Calculated properties

Formula; Space group; Case; Functional; Remark; Result; measured
MgCd3Hg2Te6; P3m1; neutral Cd vacancy (site 1 of 3), 36-atom cell; r²SCAN; -; "average nearest-neighbor outward relaxation at the defect site -0.219 angstrom; maximum atomic displacement in the host lattice 0.302 angstrom"; -
In5Ga2Te5Se2; P1, No. 1; neutral missing selenium atom (next to 6 In), 42-atom host supercell; HSE06; -; density of states within about 0.4 eV of the Fermi energy 0.324 states/eV per atom; -
Ti3GaC (titanium gallium carbide); Cmmm, No. 65; neutral missing titanium atom (site 3 of 3), 30-atom host supercell; HSE06; -; density of states within about 0.4 eV of the Fermi energy 0.458 states/eV per atom; -
RbAuO2 (rubidium gold oxide); P21/m, No. 11; -; GW (G₀W₀@r²SCAN); -; calculated bandgap 4.03 eV; -
Rh-Pt compound Rh2Pt3; I4/mmm, No. 139; (101) face, slab thickness = 8.1 Å; HSE03; -; electron work function 5.01 eV; -
Sc3C (scandium carbide); R-3m, No. 166; (11-20) face, slab thickness = 9.8 Å; r²SCAN; -; density of states within about 0.2 eV of the Fermi energy 1.038 states/eV per atom; -
BaSrRu2O6 (barium strontium ruthenium oxide); I-42m, No. 121; -; PBEsol; -; lowest zone-center optical phonon frequency (negative if imaginary) -35.58 cm-1; -
chalcopyrite silver indium sulfide; -; iridium dopant on a silver site, on 1 of 8 sublattice sites; r²SCAN; -; "lattice parameter along the a axis 5.929 angstrom; lattice constant c 11.06 angstrom; average of the 4 shortest interatomic distances from the doping site 2.316 angstrom; relative variation of the volume per atom -1.242 %"; -
SrCaRh2Ge2 (strontium calcium rhodium germanide); P4mm, No. 99; lead dopant on a germanium site (site 2 of 2), 12.5% Pb doping; HSE06; -; density of states within about 0.4 eV of the Fermi energy 0.428 states/eV per atom; -
Ca2MgO3 (calcium magnesium oxide); Immm, No. 71; sulfur dopant on an oxygen site (site 2 of 2), on 1 of 15 sublattice sites; PBEsol; -; "calculated largest Eg near the Fermi energy 3.783 eV; calculated electronic gap between occupied and empty levels 3.783 eV"; -
stannite copper cadmium tin selenide; I-42m, No. 121; -; HSE06; doubtful; calculated largest Eg near the Fermi energy 0.620 eV; band gap = 0.94 eV (stannite, direct)
NbMo3C2N2; P-6m2; neutral C-on-N antisite, 32-atom cell, from the pure elements; LDA; doubtful: it includes the strain energy of another functional's geometry; energy of formation 2.05 eV; -
Ca-Cu-Bi compound CaCuBi; P63mc, No. 186; -; BEEF-vdW; -; density of states within about 0.2 eV of the Fermi energy 0.067 states/eV per atom; -
Nb5Co; P4/mmm; -; r²SCAN; -; density of states within about 0.4 eV of the Fermi energy 1.063 states/eV per atom; -
TiPd12Sn3; P4/mmm; neutral Pd-on-Sn antisite (site 2 of 2), 32-atom cell, from the pure elements; LDA; doubtful: it includes the strain energy of another functional's geometry; energy of formation 2.36 eV; -
Ta-Rh-Ni compound TaRh2Ni; P4/mmm, No. 123; -; HISS; -; density of states within about 0.4 eV of the Fermi energy 0.520 states/eV per atom; -
HfZrS2Se2; Pm, No. 6; two-dimensional crystal, thickness 1 layer; HISS; doubtful; electron affinity χ 4.90 eV; -
rock-salt scandium phosphide; Fm-3m, No. 225; selenium dopant on a phosphorus site, on 1 of 27 sublattice sites; HISS; -; density of states within about 0.4 eV of the Fermi energy 0.075 states/eV per atom; -
La5PSb4; I4/mmm, No. 139; -; HSEsol; -; density of states within about 0.2 eV of the Fermi energy 0.061 states/eV per atom; -
In3Ga5P7As; Cm, No. 8; cadmium dopant on a gallium site (site 2 of 5), on 1 of 10 sublattice sites; r²SCAN; -; "lattice parameter along the a axis 27.27 angstrom; b-axis length 3.987 angstrom; lattice constant c 6.942 angstrom; average of the 4 shortest interatomic distances from the doping site 2.533 angstrom; relative variation of the volume per atom 1.269 %"; -
zinc selenide; -; nickel dopant on a zinc site, 6.25% Ni doping; r²SCAN+rVV10; -; "total spin moment ms of the cell 2 μB; maximum local spin moment 1.303 μB"; -
LaHfGe3 (lanthanum hafnium germanide); P63/mmc, No. 194; (11-20) face, slab thickness = 12.8 Å; r²SCAN; -; electron work function 4.17 eV; -
Ba3Hf2O7; I4/mmm; Y substituting for Ba (9-fold site), 1 in 6; HSE06; -; "calculated largest Eg near the Fermi energy 3.959 eV; calculated electronic gap between occupied and empty levels 0.656 eV; total spin moment ms of the cell 1 μB; maximum local spin moment 0.228 μB"; -
Sb2STe2; -; two-dimensional crystal; HLE16; doubtful; ionisation energy 6.95 eV; -
Ba2CaIn2Sb4 (barium calcium indium antimonide); C2/m, No. 12; (010) face, slab thickness = 7.7 Å; HSEsol+SOC; doubtful: this k-mesh is coarse for a metal; electron work function 3.63 eV; -
Sc-Pt-Au compound ScPtAu; I4mm, No. 107; neutral missing gold atom, 27-atom host supercell; r²SCAN; -; "average nearest-neighbor outward relaxation at the defect site -0.052 angstrom; maximum atomic displacement in the host lattice 0.576 angstrom"; -
La2AgSi2 (lanthanum silver silicide); C2/m, No. 12; -; PBEsol; -; atomic volume 23.4 Å3/atom; -
TiSnS4; Pnc2; Al substituting for Sn, 1 in 4; PBEsol+DMFT; -; "largest persistent d-electron local moment in the paramagnet 0.000 μB; largest instantaneous d-electron local moment 1.451 μB"; -
SrTa4O11 (strontium tantalum oxide); P6322, No. 182; -; HSE06; -; formation energy -3.06 eV/atom; -
Nb-Mo compound Nb3Mo; Fm-3m, No. 225; -; HSE06; -; density of states within about 0.4 eV of the Fermi energy 0.952 states/eV per atom; -
Ba-Ir-In compound BaIr2In9; P6/mmm, No. 191; cadmium dopant on an indium site (10-fold site), on 1 of 18 sublattice sites; r²SCAN; -; density of states within about 0.4 eV of the Fermi energy 0.205 states/eV per atom; -
Hf2TiSiGe; Cm, No. 8; -; r²SCAN; -; "ρ_calc 9.453 g/cm^3; average nearest-neighbor distance 2.562 angstrom; lattice parameter along the a axis 10.92 angstrom; b-axis length 3.785 angstrom; lattice constant c 9.758 angstrom; lattice parameter β (conventional cell) 118.3 °"; -